Calculated properties

| Crystal | Space group | System | Theory | Result |
|---|---|---|---|---|
| CuAgB$_{2}$S$_{2}$Se$_{2}$ | #5 | +1.6% biaxial strain in the (010) plane | r2SCAN meta-GGA | a 7.696 Å; unit-cell edge length b 8.964 Å; lattice parameter c 5.309 Å; density 5.157 g/cm3; mean NN distance 2.110 Å; min. B–1NN distance 1.936 Å |
| CuCd$_{2}$InSe$_{4}$ | #8 | +2% biaxial strain in the (010) plane | r2SCAN meta-GGA | a 15.98 Å; unit-cell edge length b 4.142 Å; lattice parameter c 7.438 Å; density 5.479 g/cm3; mean NN distance 2.549 Å; min. Cd–1NN distance 2.613 Å |
| Al4NP3 | Amm2 | at 12 GPa | r2SCAN meta-GGA | a 3.536 Å; unit-cell edge length b 7.177 Å; lattice parameter c 10.03 Å; density 2.802 g/cm3; mean NN distance 2.083 Å; min. Al–1NN distance 1.916 Å |
| BSi$_{2}$As | #122 | - | HSE06 hybrid DFT | a 5.076 Å; lattice parameter c 10.03 Å; density 3.647 g/cm3; mean NN distance 2.113 Å; min. As–1NN distance 2.386 Å; distance from As to its farthest first-shell neighbor 2.386 Å |
| Li$_{2}$Zn$_{2}$AsP | #8 | -1.2% uniaxial strain along [100] | r2SCAN meta-GGA | a 14.80 Å; unit-cell edge length b 4.074 Å; lattice parameter c 7.027 Å; density 4.431 g/cm3; mean NN distance 2.488 Å; min. Zn–1NN distance 2.410 Å |
| Zr$_{2}$Ti$_{3}$Ir | #166 | - | r2SCAN meta-GGA | a 5.593 Å; lattice parameter c 12.17 Å; density 7.829 g/cm3; mean NN distance 2.733 Å |
| MgCd$_{3}$S$_{2}$Se$_{2}$ | #42 | - | r2SCAN meta-GGA | a 8.412 Å; unit-cell edge length b 8.431 Å; lattice parameter c 11.89 Å; density 4.596 g/cm3; mean NN distance 2.524 Å; mean Se–neighbor distance (4 nearest neighbors) 2.621 Å |
| ScPtNiGa | #187 | - | r2SCAN meta-GGA | a 4.162 Å; lattice parameter c 8.388 Å; density 9.725 g/cm3; mean NN distance 2.567 Å |